{"formula": "amorphous InGaZnO4 of low density (4.75 g/cm³)", "case": "O atom (bonded to 2 Ga and 1 Zn; to 1 In, 2 Ga and 1 Zn without the defect; 2.33 Å from the defect) at interstitial H (charge -1; as a hydroxyl; nearest metals Zn at 2.6 Å, Zn at 2.6 Å, In at 2.7 Å, Ga at 2.8 Å and Ga at 3.1 Å)", "xc": "r2SCAN meta-GGA", "remark": "not checked against measurements; a learned potential made the glass; metals trap two of the electrons, and in HSE06 such forms are almost never as stable as charge +1; without the cell's charged background, about 0.2 eV higher per unit of positive charge; with the core hole its sign may differ", "initial-state O 1s binding-energy shift (relative to its element's mean in the defect-free film) [eV]": -0.46, "initial-state O 1s binding-energy shift (relative to the same atom without the defect) [eV]": -1.11}